Q: What does HSE06 on r2SCAN geometries give for a Zn atom (bonded to 3 O; to 4 O without the defect; 3.87 Å from the defect) at an O vacancy (charge +2; the missing O was bonded to 1 In and 3 Zn; nearest metals Zn at 2.0 Å, Zn at 2.2 Å, Zn at 2.5 Å, In at 2.6 Å and In at 3.3 Å) in amorphous indium zinc oxide with an atomic In:Zn ratio of 1:5 (remark: such values missed their lab check; a learned potential made the glass)?
A: The electric quadrupole interaction constant C_Q(⁶⁷Zn) is 56.2 MHz.